Calculated properties

the cleavage of the SiF₂-Si backbond by OH⁻ in water on an edge of the H-capped Si10 cage model of Si(100) (3 additional explicit H₂O, etchant at 1 mol L⁻¹, associative reaction path) was studied in r2SCAN-D4/SMD//B3LYP-D4 (remark: this method missed its lab check; no saddle was found, so a constrained structure stands in for it), where its ΔG_TS1 referenced to the separate reactants (Si–O bond making and H transfer, T = 25 °C) equals 39.0 kJ/mol and its free energy of the second transition state (Si–Si bond breaking) with respect to the isolated reactants at 25 °C equals -32.5 kJ/mol.

Within PBE0-D3(BJ)/SMD//B3LYP-D4, the reaction of H₃PO₄ with Ge(SiH₃)(OH)₂–SiH₃ (model compound for SiGe) that cleaves the Ge–Si linkage in aqueous solution (3 more waters included explicitly, 1 mol dm⁻³ etchant, proceeds directly with no adduct) (remark: this method missed its lab check; no saddle was found, so a constrained structure stands in for it) is found to have a relative free energy of the first TS at 25 °C (Ge–O formation, Ge–Si rupture and H transfer, separated reactants taken as zero) of 149.5 kJ/mol.

Within LC-ωPBE-D3(BJ)/SMD//B3LYP-D4, the hydrolytic cleavage in water of the silicon–chlorine bond on a halogen-etched silicon surface modeled as a SiH₂(SiH₃)–Cl cluster (in neat water with 3 additional explicit waters, associative route) (remark: this method missed its lab check; no saddle was found, so a constrained structure stands in for it) is found to have a Gibbs free energy change at 25 °C from the separated reactants to transition state 1 (Si-O bond-forming step) of 23.9 kJ/mol.

Within PBE0-D3(BJ)/SMD//B3LYP-D4, the aqueous oxidation of the Ge-Si bond of GeH-Si at a corner of a ten-atom cage cut from silicon and capped with H, as on a (111) face, with Si elsewhere (a cluster model of SiGe) by H2O2 (3 further explicit waters, etchant at 1 mol/L, multistep oxidation) (remark: this method missed its lab check; in ωB97M-V/SMD it lies below a neighboring minimum, so is no barrier from that side) is found to have a relative Gibbs free energy of TS1 (Si-O bond forming and 2 H transfers, 25 °C, separated reactants set to zero) of 86.7 kJ/mol.

Within LC-ωPBE-D3(BJ)/SMD//B3LYP-D4, the H₃PO₄-promoted aqueous-phase hydrolysis of the Si-N linkage in the Si(NH₂)₃-N(CH₃)SiH₃ cluster representing SiCN (3 additional explicit H₂O, etchant at 1 mol L⁻¹, associative reaction path) (remark: this method missed its lab check; no saddle was found, so a constrained structure stands in for it) is found to have a Gibbs free energy change at 25 °C from the separated reactants to transition state 1 (Si-O bond-forming step) of -2.6 kJ/mol and a Gibbs energy of the ninth transition state relative to the separated reactants (Si-N breaks, 25 °C) of -28.1 kJ/mol.

the Si-O bond-breaking step in the acid hydrolysis of borosilicate glass by aqueous H₃O⁺ (cluster model SiF₃-OB(OH)₂) (3 additional explicit H₂O, etchant at 1 mol L⁻¹, associative reaction path) was studied in ωB97M-V/C-PCM//B3LYP-D4 (remark: this method missed its lab check; no saddle was found, so a constrained structure stands in for it; probably too high, as the hydronium must stay beside the bond), where its Gibbs free energy change at 25 °C from the separated reactants to transition state 1 (Si-O bond-forming step) equals 49.9 kJ/mol.

the aqueous oxidation of the Si-H bond of SiF3-H by H2O2 (3 further explicit waters, etchant at 1 mol/L, multistep oxidation) was studied in ωB97M-V/C-PCM//B3LYP-D4 (remark: this method missed its lab check; no saddle was found, so a constrained structure stands in for it; in ωB97M-V/SMD it lies below a neighboring minimum, so is no barrier from that side), where its ΔG_TS1 referenced to the separate reactants (Si–O bond making and H transfer, T = 25 °C) equals 24.1 kJ/mol.

Within PBE0-D3(BJ)/SMD//B3LYP-D4, cleavage of the Si–O bond in Si(CH₃)₃-OSiH₃, a molecular model of low-k organosilicate glass, by aqueous HF (3 additional explicit H₂O, etchant at 1 mol L⁻¹, associative reaction path) (remark: this method missed its lab check; in ωB97M-V/SMD it lies below a neighboring minimum, so is no barrier from that side) is found to have a relative Gibbs free energy of TS1 (Si-F bond forming and 2 H transfers, 25 °C, separated reactants set to zero) of 110.9 kJ/mol and a ΔG(TS2, Si–O cleavage + 2 H transfers) vs. separated reactants at 25 °C of 107.9 kJ/mol.

Within ωB97M-V/C-PCM//B3LYP-D4, the splitting of the silicon model compound SiF₃-SiH₃ at the Si-Si bond by the OH⁻ anion in water (3 additional explicit H₂O, etchant at 1 mol L⁻¹, associative reaction path) (remark: this method missed its lab check; no saddle was found, so a constrained structure stands in for it) is found to have a Gibbs free energy change at 25 °C from the separated reactants to transition state 1 (Si-O bond-forming step) of 44.5 kJ/mol.

Within r2SCAN-D4/SMD//B3LYP-D4, the splitting of the Si–O linkage of SiF₃-OSi(NH₂)₃ (a molecular model of silicon oxynitride) by the HF₂⁻ anion in aqueous media (3 additional explicit H₂O, etchant at 1 mol L⁻¹, associative reaction path) (remark: this method missed its lab check; no saddle was found, so a constrained structure stands in for it) is found to have a ΔG_TS1 referenced to the separate reactants (Si–O bond making and H transfer, T = 25 °C) of 20.3 kJ/mol.

Within LC-ωPBE-D3(BJ)/SMD//B3LYP-D4, attack by H₂O₂, with retention of its O–O bond, that ruptures the Si–O bond of a Si(OH)₃-OSiH₃ cluster representing SiO₂ in aqueous medium (3 additional explicit H₂O, etchant at 1 mol L⁻¹, associative reaction path) (remark: this method missed its lab check; in ωB97M-V/SMD it lies below a neighboring minimum, so is no barrier from that side) is found to have a ΔG_TS1 referenced to the separate reactants (Si–O bond making and H transfer, T = 25 °C) of 71.4 kJ/mol.

the aqueous oxidation of the Si-Ge bond of SiH(OH)2-GeH3 (a cluster model of SiGe) by H2O2 (3 further explicit waters, etchant at 1 mol/L, multistep oxidation) was studied in PBE0-D3(BJ)/SMD//B3LYP-D4 (remark: this method missed its lab check; in ωB97M-V/SMD it lies below a neighboring minimum, so is no barrier from that side), where its ΔG_TS1 referenced to the separate reactants (Si–O bond making and H transfer, T = 25 °C) equals 71.0 kJ/mol and its free energy of the second transition state (2 hydrogen transfers) with respect to the isolated reactants at 25 °C equals 64.3 kJ/mol.